Calculations on Sc3S4 (space group I4/mmm) with r²SCAN yield a NN Sc–S separation of 2.56 Å.

Calculations on pyrochlore Lu2Mn2O7 with r²SCAN+U yield a NN Mn–O separation of 1.91 Å and a NN Lu–O separation of 2.12 Å.

Calculations on Nb4NiB (space group P4/mcc) with r²SCAN yield a closest B–B contact distance of 2.45 Å, a closest Ni–Ni contact distance of 2.45 Å and a NN Nb–B separation of 2.46 Å.

With r²SCAN, we obtain for monoclinic Cu10Al7 (space group C2/m, #12) a NN Cu–Al separation of 2.40 Å and a closest Cu–Cu contact distance of 2.42 Å.

Calculations on tetragonal ScMg8 (space group I4/mmm, #139) with r²SCAN yield a closest Mg–Mg contact distance of 3.11 Å and a NN Sc–Mg separation of 3.14 Å.

With r²SCAN+rVV10, we obtain for triclinic C16H14BrCuN2O (space group P-1, #2) a NN H–C separation of 1.08 Å, a NN C–O separation of 1.23 Å, a NN N–C separation of 1.30 Å, a closest C–C contact distance of 1.38 Å, a NN N–Cu separation of 1.92 Å and a NN Cu–Br separation of 2.38 Å.

With r²SCAN+U, we obtain for trigonal Sr3MnSi2O8 (space group P-3m1, #164) a NN Si–O separation of 1.59 Å, a NN Mn–O separation of 2.15 Å and a NN Sr–O separation of 2.30 Å.

With r²SCAN, we obtain for tetragonal Sr2Pt4Ga3Al (space group P-4m2, #115) a NN Pt–Al separation of 2.55 Å, a NN Pt–Ga separation of 2.55 Å and a NN Sr–Ga separation of 3.27 Å.

With r²SCAN, we obtain for Sr2Pd4ZnIn3 (space group P-4m2) a NN Pd–In separation of 2.63 Å, a NN Pd–Zn separation of 2.63 Å and a NN Sr–Pd separation of 3.42 Å.

With r²SCAN, we obtain for monoclinic HoP5O14 (space group C2/c, #15) a NN P–O separation of 1.46 Å and a NN Ho–O separation of 2.26 Å.

Calculations on orthorhombic Mg4RhPd2 (space group Cmmm, #65) with r²SCAN yield a NN Mg–Pd separation of 2.65 Å and a NN Mg–Rh separation of 2.70 Å.

Calculations on rhombohedral HfTiMn4 (space group R3m, #160) with r²SCAN yield a closest Mn–Mn contact distance of 2.46 Å, a NN Ti–Mn separation of 2.85 Å and a NN Hf–Mn separation of 2.86 Å.

Calculations on hexagonal Cu6GaSi (space group P-6m2, #187) with r²SCAN yield a NN Cu–Si separation of 2.54 Å, a closest Cu–Cu contact distance of 2.55 Å and a NN Cu–Ga separation of 2.55 Å.

With r²SCAN, we obtain for monoclinic Rb5SbO5 (space group C2, #5) a NN Sb–O separation of 1.93 Å and a NN Rb–O separation of 2.69 Å.

Calculations on rhombohedral Ca2Zn16Al (space group R3m, #160) with r²SCAN yield a closest Zn–Zn contact distance of 2.55 Å, a NN Zn–Al separation of 2.58 Å and a NN Ca–Zn separation of 3.09 Å.

With r²SCAN, we obtain for MgTa2Co2 (space group P4/mbm) a NN Ta–Co separation of 2.55 Å and a NN Mg–Co separation of 2.78 Å.